DFT results

compound & symmetry & system & method & result & expt. \\
\hline
cubic BP & - & sulfur substitutional on phosphorus, site fraction 1/16 & rSCAN & calculated largest energy gap near the Fermi level 1.445 eV; calculated energy gap between occupied and unoccupied states 0.000 eV & undoped BP (adamantine, F-43m): band gap = 2.0 eV (300 K) \\
CoIrSi4 & R-3m, no. 166 & gold substitutional on iridium, site fraction 1/4 & GGA-PBE & DOS within ~0.4 eV of EF 0.279 states/eV per atom & - \\
L11 PtCo(10-10) surface & - & t_film = 6.2 Å & GGA-PBEsol & E_surf 2.28 J/m2 & - \\
CoFeB2 & Pmn21, no. 31 & - & GGA-PBE & volume 7.9 Å^3/atom & - \\